DFT results

formula & space group & case & measured & theory & remark & theoretical band gap [eV] \\
\hline
BaO & P63/m & - & BaO (rocksalt, Fm-3m): band gap = 4.0 eV & HISS+SOC & - & 2.95 \\
Na2MgSiTe4 & I-4 & - & - & DFT-r2SCAN & doubtful: it relaxed to a cell whose proportions differ from the given one's by over 8% & 2.05 \\
RuAl7 & P-1 & - & - & HISS & - & 0.00 \\
CdPb4Se5 & I4/m & - & - & BEEF-vdW & - & 0.79 \\
V2Na2MgBaO8 & P-3 & - & - & SCAN+rVV10 & - & 4.30 \\
Pt3CoO6 & Cmmm & at 4 GPa & - & DFT-PBEsol & not the ground state & 0.00 \\
CdCaOS & P63mc & constrained to the CaCdOSe lattice & - & DFT-HSE06 & - & 2.63 \\
Ni5Sc & F-43m & +0.8% (111) biaxial strain & - & DFT-HSE06 & - & 0.00 \\
AlNi4Ge3 & Im-3m & - & - & DFT-PBEsol & - & 0.00 \\
Hf2P2Se & P-3m1 & - & - & rSCAN & - & 0.37 \\
Au2InSb & Pmmm & - & - & DFT-HSE06 & - & 0.00 \\
Ca2CrN2 & C2/m & - & - & DFT-PBEsol & - & 0.00 \\
Zn2HgCdTe3Se & Cm & - & - & PBE0 & - & 1.74 \\
Ga2AlAs3 & P3m1 & +3.6% biaxial strain in the (0001) plane, other dimensions held & - & GLLB-SC & - & 0.59 \\
Na2K4PAs & P-6m2 & - & - & DFT-PBEsol & - & 0.30 \\
MoSrS4 & I41/a & - & - & DD-r2SCANH & - & 1.87 \\
BiSn6Au3Sb2 & C2/m & ε_[001] = -0.75%, uniaxial & - & HISS & - & 0.00 \\
ZrO2 & P42/nmc & - & band gap = 5.8 eV (tetragonal) & DFT-HSE06 & - & 5.67 \\
SnPb4Se5 & R-3m & - & - & TASK & - & 1.07 \\
ScB3N4 & Pm & - & - & RS-DDH & - & 2.08 \\
SnPb4S4Se & R-3m & - & - & DFT-HSE06 & - & 0.56 \\
anti-Ruddlesden–Popper Bi2Ca4O & - & - & - & DFT-PBEsol & - & 0.73 \\
VO & P4/nmm & - & - & HSEsol & - & 0.00 \\
F & R-3m & at 3 GPa & - & HSE06+D3 & - & 5.66 \\